Computed values

Compound	Space group	Case	Method	Remark	Defect formation energy [eV]
ordered Zr0.75Ti0.25N	P4/mmm	neutral Zr vacancy (V(Zr)) (site 1 of 2), 32-atom supercell at +0.75% equibiaxial strain parallel to (001), pure elements as reservoirs	PBE	-	3.00
Ge5Si11	Pm	neutral Ge vacancy (site 4 of 5), 32-atom cell, Si-rich	PBE	doubtful: it includes the strain energy of another functional's geometry	2.98